HSE06 ΔSCF on r2SCAN geometries predicts that a Zn atom (with a share of the trapped electrons; neighbours O at 1.92, 2.02 and 2.05 Å; nearest metal In at 2.55 Å; 6.4 Å from the defect) at an O vacancy holding one H (charge -1; as H on metal; the missing O was bonded to 3 In and 1 Zn; nearest metals In at 2.0 Å, Zn at 2.4 Å, In at 2.4 Å, In at 2.5 Å and Zn at 2.9 Å) in amorphous multicomponent oxide with In, Ga and Zn cations in a mole ratio of 2:1:3 (remark: not checked against measurements; a learned potential made the glass; metals trap two of the electrons, and in HSE06 such forms are almost never as stable as charge +1; includes a lasting rearrangement of the glass; without the cell's charged background, about 0.2 eV higher per unit of positive charge) has a core-level Zn 2p binding-energy shift (relative to its element's mean in the defect-free film) of 0.29 eV.
r2SCAN ΔSCF gives a Zn atom (neighbours O at 1.95, 1.98, 2.16 and 2.28 Å; H at 1.77 Å; nearest metal In at 3.10 Å; 1.77 Å from the defect) at interstitial H (charge -1; as H on metal; nearest metals Zn at 1.8 Å, In at 1.8 Å, In at 2.7 Å, Zn at 3.3 Å and Zn at 3.3 Å) in amorphous multicomponent oxide with In, Ga and Zn cations in a mole ratio of 3:2:1 (remark: not checked against measurements; a learned potential made the glass; usually not the lowest form at this charge; without the cell's charged background, about 0.2 eV higher per unit of positive charge) a core-level Zn 2p binding-energy shift (relative to its element's mean in the defect-free film) of -0.23 eV.
HSE06 ΔSCF on r2SCAN geometries gives a Zn atom (neighbours O at 1.87, 2.00, 2.04 and 2.15 Å; nearest metal In at 3.11 Å; 2.43 Å from the defect) at interstitial H (charge +1; as a hydroxyl; nearest metals Zn at 2.4 Å, Zn at 2.5 Å, In at 2.6 Å, Ga at 2.6 Å and Ga at 2.8 Å) in amorphous In-Ga-Zn oxide (In:Ga:Zn = 4:1:1) (remark: not checked against measurements; a learned potential made the glass; without the cell's charged background, about 0.2 eV higher per unit of positive charge) a core-level Zn 2p binding-energy shift (relative to its element's mean in the defect-free film) of 0.33 eV.
r2SCAN ΔSCF predicts that a Zn atom (neighbours O at 1.97, 2.01, 2.02 and 2.02 Å; nearest metal Zn at 2.93 Å; 2.94 Å from the defect) at interstitial H (charge +1; as a hydroxyl; nearest metals Zn at 2.3 Å, Zn at 2.4 Å, Zn at 2.5 Å, Zn at 2.5 Å and Zn at 2.8 Å) in amorphous In-Zn oxide (In:Zn = 1:5) (remark: not checked against measurements; a learned potential made the glass; without the cell's charged background, about 0.2 eV higher per unit of positive charge) has a core-level Zn 2p binding-energy shift (relative to its element's mean in the defect-free film) of 0.11 eV.
LAK ΔSCF on r2SCAN geometries predicts that a Zn atom (with a share of the trapped electrons; neighbours O at 1.93 and 1.96 Å; H at 2.05 Å; nearest metal Zn at 2.35 Å; 1.82 Å from the defect) at an O vacancy with one H 2.6 Å away (charge -1; as H on metal; the missing O was bonded to 1 Ga and 2 Zn; the metals nearest to the vacant site are Zn at 1.4 Å, Zn at 1.5 Å, Zn at 1.8 Å, Ga at 2.5 Å and Zn at 2.9 Å) in amorphous gallium zinc oxide with an atomic Ga:Zn ratio of 1:5 (remark: not checked against measurements; a learned potential made the glass; it may ionize in a larger cell; metals trap two of the electrons, and in HSE06 such forms are almost never as stable as charge +1; without the cell's charged background, about 0.2 eV higher per unit of positive charge) has a core-level Zn 2p binding-energy shift (relative to its element's mean in the defect-free film) of 0.24 eV.
HSE06 ΔSCF on r2SCAN geometries gives a Zn atom (neighbours O at 1.95, 1.97 and 2.00 Å; H at 1.64 Å; nearest metal Zn at 3.12 Å; 1.64 Å from the defect) at two interstitial H from a split H2 (charge 0; as one H on metal and a hydroxyl; the metals nearest to either H are Zn at 1.6 Å, Zn at 1.9 Å, Ga at 2.3 Å, Zn at 2.5 Å and In at 2.7 Å) in amorphous multicomponent oxide with In, Ga and Zn cations in a mole ratio of 3:1:2 (remark: not checked against measurements; a learned potential made the glass; includes a lasting rearrangement of the glass) a core-level Zn 2p binding-energy shift (relative to its element's mean in the defect-free film) of 0.12 eV.
LAK ΔSCF on r2SCAN geometries predicts that a Zn atom (with a share of the trapped electrons; neighbours O at 2.01, 2.14 and 2.19 Å; nearest metal Zn at 2.46 Å; 1.97 Å from the defect) at an O vacancy (charge 0; the missing O was bonded to 4 Zn; nearest metals Zn at 1.7 Å, Zn at 1.8 Å, Zn at 2.0 Å, Zn at 3.1 Å and Zn at 3.3 Å) in amorphous gallium zinc oxide with an atomic Ga:Zn ratio of 1:2 (remark: not checked against measurements; a learned potential made the glass) has a core-level Zn 2p binding-energy shift (relative to its element's mean in the defect-free film) of -0.07 eV.
r2SCAN ΔSCF predicts that Li substituting for Zn complexed with a Se vacancy defect in zinc-blende SeZn (charge +1, atom: Zn with 3 Se at 2.37 to 2.38 Å, 3.1 Å from the defect) (remark: such values missed their lab check, which had only other elements) has a core-level Zn 2p binding-energy shift (relative to the perfect crystal) of 0.94 eV, an initial-state part of the Zn 2p shift (relative to the perfect crystal) of 0.90 eV and a final-state (screening) part of the Zn 2p shift (relative to the perfect crystal) of 0.04 eV.
HSE06 ΔSCF on r2SCAN geometries predicts that In substituting for Ga complexed with Zn substituting for Ga in beta-Ga2O3 (charge -1, on the Ga site with 6 O at 1.94 to 2.07 Å, atom: Zn with 6 O at 1.99 to 2.24 Å, part of the defect) (remark: such values missed their lab check, which had only other elements) has a core-level Zn 2p binding-energy shift (relative to Zn on Ga's site at charge -1) of 0.03 eV.
LAK ΔSCF on r2SCAN geometries gives the nearest metal to an H on metal at an O vacancy holding one H (charge -1; with two electrons trapped on metals) in amorphous indium zinc oxide with an atomic In:Zn ratio of 1:3 (remark: not checked against measurements; a learned potential made the glass; without the cell's charged background, about 0.2 eV higher per unit of positive charge; most sites may ionize in a larger cell; some sites aren't minima in HSE06; some sites include a lasting rearrangement of the glass; most sites are probably less stable than at charge +1) a core-level Zn 2p binding-energy shift (relative to its element's mean in the defect-free film, mean over 23 sites where that is Zn) of 0.03 eV, a core-level Zn 2p binding-energy shift (relative to its element's mean in the defect-free film, lowest of 23 sites where that is Zn) of -0.40 eV and a core-level Zn 2p binding-energy shift (relative to its element's mean in the defect-free film, highest of 23 sites where that is Zn) of 0.58 eV.
r2SCAN ΔSCF predicts that a Zn atom (neighbours O at 1.86, 1.87, 2.11 and 2.42 Å; nearest metal Ga at 2.81 Å; 2.44 Å from the defect) at an O vacancy (charge +2; the missing O was bonded to 2 Ga and 1 Zn; nearest metals Ga at 1.8 Å, Zn at 2.4 Å, Ga at 2.5 Å, Ga at 3.2 Å and Ga at 3.5 Å) in amorphous gallium zinc oxide with an atomic Ga:Zn ratio of 5:1 (remark: not checked against measurements; a learned potential made the glass; without the cell's charged background, about 0.2 eV higher per unit of positive charge) has a core-level Zn 2p binding-energy shift (relative to its element's mean in the defect-free film) of 0.86 eV.
LAK ΔSCF on r2SCAN geometries predicts that a Zn atom (neighbours O at 1.91, 1.92 and 2.02 Å; H at 1.74 Å; nearest metal In at 3.12 Å; 1.74 Å from the defect) at an O vacancy with one H 3.8 Å away (charge -1; as H on metal; the missing O was bonded to 3 In and 1 Zn; the metals nearest to the vacant site are Zn at 1.8 Å, In at 1.8 Å, In at 2.2 Å, Zn at 2.9 Å and In at 3.2 Å) in amorphous indium zinc oxide with an atomic In:Zn ratio of 2:1 (remark: not checked against measurements; a learned potential made the glass; it may ionize in a larger cell; metals trap two of the electrons, and in HSE06 such forms are almost never as stable as charge +1; without the cell's charged background, about 0.2 eV higher per unit of positive charge) has a core-level Zn 2p binding-energy shift (relative to its element's mean in the defect-free film) of 0.25 eV.
r2SCAN ΔSCF gives a Zn atom (with a share of the trapped electrons; neighbours O at 1.94, 1.99 and 1.99 Å; nearest metal In at 2.58 Å; 2.2 Å from the defect) at an O vacancy with one H 2.7 Å away (charge -1; as H on metal; the missing O was bonded to 1 In and 3 Zn; the metals nearest to the vacant site are In at 1.4 Å, Zn at 2.2 Å, Zn at 2.4 Å, Zn at 3.0 Å and In at 3.2 Å) in InGaZnO4 in the amorphous phase (remark: not checked against measurements; a learned potential made the glass; metals trap two of the electrons, and in HSE06 such forms are almost never as stable as charge +1; includes a lasting rearrangement of the glass; without the cell's charged background, about 0.2 eV higher per unit of positive charge) a core-level Zn 2p binding-energy shift (relative to its element's mean in the defect-free film) of -0.54 eV.
r2SCAN ΔSCF predicts that a Zn atom (with a share of the trapped electrons; neighbours O at 1.92, 1.98 and 2.10 Å; nearest metal Zn at 2.39 Å; 1.83 Å from the defect) at an O vacancy (charge 0; the missing O was bonded to 1 In and 3 Zn; nearest metals Zn at 1.7 Å, Zn at 1.8 Å, In at 2.2 Å, Zn at 2.7 Å and In at 3.0 Å) in amorphous In-Zn oxide (In:Zn = 1:2) (remark: not checked against measurements; a learned potential made the glass; it may ionize in a larger cell; includes a lasting rearrangement of the glass) has a core-level Zn 2p binding-energy shift (relative to its element's mean in the defect-free film) of -0.17 eV.
r2SCAN ΔSCF predicts that the nearest metal to an H on metal at an O vacancy holding one H (charge -1; with two electrons trapped on metals) in amorphous multicomponent oxide with In, Ga and Zn cations in a mole ratio of 2:3:1 (remark: not checked against measurements; a learned potential made the glass; without the cell's charged background, about 0.2 eV higher per unit of positive charge; some sites may ionize in a larger cell; some sites include a lasting rearrangement of the glass; most sites are probably less stable than at charge +1) has a core-level Zn 2p binding-energy shift (relative to its element's mean in the defect-free film, mean over 4 sites where that is Zn) of -0.03 eV, a core-level Zn 2p binding-energy shift (relative to its element's mean in the defect-free film, lowest of 4 sites where that is Zn) of -0.47 eV and a core-level Zn 2p binding-energy shift (relative to its element's mean in the defect-free film, highest of 4 sites where that is Zn) of 0.31 eV.
r2SCAN ΔSCF on HSE06 geometries gives a Zn atom (bonded to 4 O at 1.88 to 2.08 Å; 2.0 Å from the defect's centre; 1.1 Å into the amorphous InGaZnO4 from the interface) at an O vacancy (charge +2; 2.2 Å into the amorphous InGaZnO4 from the interface) in a stack of a-SiO2/a-InGaZnO4 stack (remark: atoms' shifts narrowly missed their lab check; one small model of the interface; includes a wider rearrangement of the stack; an unsure alignment; the defect has rebonded away from its first site) a core-level Zn 2p binding-energy shift (relative to the same atom without the defect) of 0.12 eV.
LAK ΔSCF on r2SCAN geometries predicts that a Zn atom (with a share of the trapped electrons; neighbours O at 1.92, 2.04 and 2.37 Å; nearest metal Ga at 2.51 Å; 3.38 Å from the defect) at interstitial H (charge -1; as a hydroxyl; nearest metals Zn at 2.5 Å, Ga at 2.5 Å, Zn at 2.5 Å, Ga at 2.6 Å and Ga at 3.0 Å) in amorphous gallium zinc oxide with an atomic Ga:Zn ratio of 1:1 (remark: not checked against measurements; a learned potential made the glass; metals trap two of the electrons; includes a lasting rearrangement of the glass; without the cell's charged background, about 0.2 eV higher per unit of positive charge) has a core-level Zn 2p binding-energy shift (relative to its element's mean in the defect-free film) of -0.03 eV.
r2SCAN ΔSCF predicts that a Zn atom (with a share of the trapped electrons; neighbours O at 1.98, 2.04 and 2.09 Å; nearest metal Ga at 2.35 Å; 1.25 Å from the defect) at an O vacancy with one H 4.1 Å away (charge -1; as H on metal; the missing O was bonded to 2 Ga and 1 Zn; the metals nearest to the vacant site are Zn at 1.3 Å, Ga at 1.4 Å, Ga at 2.5 Å, Ga at 3.3 Å and Ga at 3.7 Å) in amorphous gallium zinc oxide with an atomic Ga:Zn ratio of 2:1 (remark: not checked against measurements; a learned potential made the glass; metals trap two of the electrons; includes a lasting rearrangement of the glass; without the cell's charged background, about 0.2 eV higher per unit of positive charge) has a core-level Zn 2p binding-energy shift (relative to its element's mean in the defect-free film) of -0.66 eV.
LAK ΔSCF on r2SCAN geometries predicts that a Zn atom (with a share of the trapped electrons; neighbours O at 1.96 and 2.06 Å; nearest metal Zn at 2.51 Å; 1.87 Å from the defect) at an O vacancy with one H 2.1 Å away (charge -1; as H on metal; the missing O was bonded to 1 In and 3 Zn; the metals nearest to the vacant site are Zn at 1.6 Å, Zn at 1.9 Å, In at 2.0 Å, Zn at 2.7 Å and Zn at 3.3 Å) in amorphous multicomponent oxide with In, Ga and Zn cations in a mole ratio of 3:1:1 (remark: not checked against measurements; a learned potential made the glass; it may ionize in a larger cell; metals trap two of the electrons, and in HSE06 such forms are almost never as stable as charge +1; without the cell's charged background, about 0.2 eV higher per unit of positive charge) has a core-level Zn 2p binding-energy shift (relative to its element's mean in the defect-free film) of 0.23 eV.
LAK ΔSCF on r2SCAN geometries predicts that the metal atom (of those within 4 Å) whose 1s level changes most at an O vacancy (charge +2) in amorphous multicomponent oxide with In, Ga and Zn cations in a mole ratio of 1:1:2 (remark: not checked against measurements; a learned potential made the glass; without the cell's charged background, about 0.2 eV higher per unit of positive charge; some sites include a lasting rearrangement of the glass) has a core-level Zn 2p binding-energy shift (relative to its element's mean in the defect-free film, mean over 22 sites where that is Zn) of 0.70 eV, a core-level Zn 2p binding-energy shift (relative to its element's mean in the defect-free film, lowest of 22 sites where that is Zn) of -0.14 eV, a core-level Zn 2p binding-energy shift (relative to its element's mean in the defect-free film, highest of 22 sites where that is Zn) of 1.02 eV, a core-level Zn 2p binding-energy shift (relative to its element's mean in the defect-free film, mean over the 18 sites where it's bonded to 3 O) of 0.76 eV and a core-level Zn 2p binding-energy shift (relative to its element's mean in the defect-free film, mean over the 3 sites where it's bonded to 4 O) of 0.43 eV.
HSE06 ΔSCF on r2SCAN geometries gives a Zn atom (neighbours O at 1.87, 1.87 and 1.93 Å; nearest metal In at 3.04 Å; 2.4 Å from the defect) at an O vacancy (charge +2; the missing O was bonded to 2 In and 2 Zn; nearest metals Zn at 2.4 Å, In at 2.5 Å, Zn at 2.7 Å, In at 2.8 Å and Zn at 2.9 Å) in amorphous indium zinc oxide with an atomic In:Zn ratio of 1:1 (remark: not checked against measurements; a learned potential made the glass; without the cell's charged background, about 0.2 eV higher per unit of positive charge) a core-level Zn 2p binding-energy shift (relative to its element's mean in the defect-free film) of 1.01 eV.
r2SCAN ΔSCF predicts that B substituting for Ga complexed with Zn substituting for Ga in zinc-blende AsGa (space group F-43m) (charge -1, atom: Zn with 4 As at 2.44 to 2.47 Å, part of the defect) (remark: such values missed their lab check, which had only other elements; one k-point can split like atoms by about 0.3 eV) has a core-level Zn 2p binding-energy shift (relative to Zn on Ga's site at charge -1) of 0.03 eV, an initial-state part of the Zn 2p shift (relative to Zn on Ga's site at charge -1) of 0.02 eV and a final-state (screening) part of the Zn 2p shift (relative to Zn on Ga's site at charge -1) of 0.01 eV.
LAK ΔSCF on r2SCAN geometries predicts that a Zn atom (neighbours O at 1.91, 1.95 and 2.00 Å; H at 1.71 Å; nearest metal Ga at 2.82 Å; 1.71 Å from the defect) at an O vacancy holding one H (charge -1; as H on metal; the missing O was bonded to 2 In and 2 Zn; nearest metals Zn at 1.8 Å, In at 1.9 Å, In at 1.9 Å, Zn at 2.5 Å and Zn at 3.1 Å) in amorphous In-Ga-Zn oxide (In:Ga:Zn = 5:1:6) (remark: not checked against measurements; a learned potential made the glass; the structure isn't a minimum in HSE06; metals trap two of the electrons, and in HSE06 such forms are almost never as stable as charge +1; without the cell's charged background, about 0.2 eV higher per unit of positive charge) has a core-level Zn 2p binding-energy shift (relative to its element's mean in the defect-free film) of 0.44 eV.
LAK ΔSCF on r2SCAN geometries gives a Zn atom (neighbours O at 1.96, 1.98, 1.98 and 2.09 Å; nearest metal Zn at 2.71 Å; 2.54 Å from the defect) at an O vacancy (charge +2; the missing O was bonded to 2 Ga and 2 Zn; nearest metals Zn at 2.1 Å, Ga at 2.5 Å, Zn at 2.5 Å, Ga at 3.3 Å and Ga at 3.3 Å) in amorphous multicomponent oxide with In, Ga and Zn cations in a mole ratio of 1:3:6 (remark: not checked against measurements; a learned potential made the glass; includes a lasting rearrangement of the glass; without the cell's charged background, about 0.2 eV higher per unit of positive charge) a core-level Zn 2p binding-energy shift (relative to its element's mean in the defect-free film) of 0.77 eV.
HSE06 ΔSCF on r2SCAN geometries predicts that the metal atom (of those within 4 Å) whose 1s level changes most at an O vacancy (charge +2) in amorphous multicomponent oxide with In, Ga and Zn cations in a mole ratio of 1:3:2 (remark: not checked against measurements; a learned potential made the glass; without the cell's charged background, about 0.2 eV higher per unit of positive charge; some sites include a lasting rearrangement of the glass) has a core-level Zn 2p binding-energy shift (relative to its element's mean in the defect-free film, mean over 13 sites where that is Zn) of 0.34 eV, a core-level Zn 2p binding-energy shift (relative to its element's mean in the defect-free film, lowest of 13 sites where that is Zn) of -0.57 eV, a core-level Zn 2p binding-energy shift (relative to its element's mean in the defect-free film, highest of 13 sites where that is Zn) of 1.27 eV, a core-level Zn 2p binding-energy shift (relative to its element's mean in the defect-free film, mean over the 4 sites where it's bonded to 3 O) of 0.83 eV and a core-level Zn 2p binding-energy shift (relative to its element's mean in the defect-free film, mean over the 7 sites where it's bonded to 4 O) of 0.05 eV.
r2SCAN ΔSCF predicts that a Zn atom (neighbours O at 1.92, 1.96 and 1.97 Å; H at 1.87 Å; nearest metal In at 2.96 Å; 1.87 Å from the defect) at an O vacancy holding one H (charge +1; as H on metal; the missing O was bonded to 2 In and 1 Zn; nearest metals In at 2.0 Å, Zn at 2.1 Å, In at 2.1 Å, Zn at 2.9 Å and Ga at 3.6 Å) in amorphous multicomponent oxide with In, Ga and Zn cations in a mole ratio of 2:1:2 (remark: not checked against measurements; a learned potential made the glass; without the cell's charged background, about 0.2 eV higher per unit of positive charge) has a core-level Zn 2p binding-energy shift (relative to its element's mean in the defect-free film) of 0.68 eV.
LAK ΔSCF on r2SCAN geometries gives a Zn atom (neighbours O at 1.90, 1.97, 2.10 and 2.16 Å; nearest metal Zn at 2.74 Å; 2.33 Å from the defect) at an O vacancy (charge +2; the missing O was bonded to 2 In and 1 Zn; nearest metals Zn at 2.3 Å, In at 2.5 Å, In at 2.9 Å, Zn at 3.2 Å and In at 3.2 Å) in amorphous In-Zn oxide (In:Zn = 5:1) (remark: not checked against measurements; a learned potential made the glass; without the cell's charged background, about 0.2 eV higher per unit of positive charge) a core-level Zn 2p binding-energy shift (relative to its element's mean in the defect-free film) of 0.90 eV.
PBEsol ΔSCF on HSE06 geometries gives a Zn atom (bonded to 3 O at 1.82 to 1.93 Å; 3.4 Å from the defect's centre; 1.6 Å into the amorphous In3GaZn2O8 from the interface) at an O vacancy with 2 Al in place of 2 Hf beside it (charge 0; 1.1 Å into the amorphous HfO2 from the interface) in a stack of amorphous HfO2 on amorphous In3GaZn2O8 (remark: atoms' shifts narrowly missed their lab check; one small model of the interface; includes a wider rearrangement of the stack; atoms move off their sites) a core-level Zn 2p binding-energy shift (relative to the mean line inside the amorphous In3GaZn2O8 without the defect) of 0.72 eV, an initial-state part of the Zn 2p shift (relative to the mean line inside the amorphous In3GaZn2O8 without the defect) of 0.81 eV and a final-state (screening) part of the Zn 2p shift (relative to the mean line inside the amorphous In3GaZn2O8 without the defect) of -0.09 eV.
LAK ΔSCF on r2SCAN geometries predicts that a Zn atom (with a share of the trapped electrons; neighbours O at 1.91, 1.98 and 2.33 Å; nearest metal Ga at 2.50 Å; 1.72 Å from the defect) at an O vacancy (charge 0; the missing O was bonded to 1 In, 1 Ga and 2 Zn; nearest metals Ga at 1.5 Å, Zn at 1.7 Å, Zn at 2.1 Å, In at 2.4 Å and Zn at 3.4 Å) in amorphous multicomponent oxide with In, Ga and Zn cations in a mole ratio of 4:2:3 (remark: not checked against measurements; a learned potential made the glass) has a core-level Zn 2p binding-energy shift (relative to its element's mean in the defect-free film) of 0.36 eV.
LAK ΔSCF on r2SCAN geometries gives a Zn atom (neighbours O at 1.93, 1.97, 2.01 and 2.02 Å; nearest metal In at 3.07 Å; 2.23 Å from the defect) at an O vacancy (charge +2; the missing O was bonded to 2 In and 1 Zn; nearest metals Zn at 2.2 Å, In at 2.3 Å, In at 2.9 Å, Ga at 3.0 Å and In at 3.6 Å) in amorphous multicomponent oxide with In, Ga and Zn cations in a mole ratio of 10:1:1 (remark: not checked against measurements; a learned potential made the glass; without the cell's charged background, about 0.2 eV higher per unit of positive charge) a core-level Zn 2p binding-energy shift (relative to its element's mean in the defect-free film) of 0.05 eV.
HSE06 ΔSCF on r2SCAN geometries gives a Zn atom (neighbours O at 1.82, 1.88 and 1.94 Å; nearest metal Ga at 2.72 Å; 3.38 Å from the defect) at an O vacancy (charge +2; the missing O was bonded to 1 In, 1 Ga and 2 Zn; nearest metals Ga at 2.5 Å, In at 2.6 Å, Zn at 2.6 Å, Zn at 3.4 Å and Ga at 3.5 Å) in amorphous multicomponent oxide with In, Ga and Zn cations in a mole ratio of 1:2:1 (remark: not checked against measurements; a learned potential made the glass; without the cell's charged background, about 0.2 eV higher per unit of positive charge) a core-level Zn 2p binding-energy shift (relative to its element's mean in the defect-free film) of 1.15 eV.